* ScCo2Zr in Fm-3m: RPA@PBEsol (remark: doubtful: it includes the strain energy of another functional's geometry) E_f -0.32 eV/atom
* Ba2SrIn3Sn3H3 in R3: DFT-HSE06 E_f -0.50 eV/atom
* RuCuAl2 in Fm-3m: DFT (LDA) E_f -0.44 eV/atom
* KSbS2 in P-3m1: DFT-r2SCAN E_f -0.78 eV/atom
* Mo2GaC MAX phase in P6_3/mmc: rSCAN (remark: doubtful: it includes the strain energy of another functional's geometry) E_f -0.20 eV/atom
* ScCoC2 in Amm2: SevenNet-l3i5 (machine-learned potential) E_f -0.39 eV/atom
* Ca3MgTe4 in Pm-3m: DFT-r2SCAN E_f -1.65 eV/atom
* LaGe2NbO8 in I-4: DFT-PBEsol E_f -2.34 eV/atom
* GaAlS2 in Pnma: DFT-PBEsol E_f -0.77 eV/atom
* Mn4Al4Si3Ge in I4mm: DFT-HSE06 (remark: doubtful) E_f -0.09 eV/atom
* RuPtAl2 in P4/mmm: PET-MAD-S 1.6 (machine-learned potential) E_f -1.00 eV/atom
* La2CoNi5Cu4 in Cmmm: PET-OMat-S (machine-learned potential) E_f -0.21 eV/atom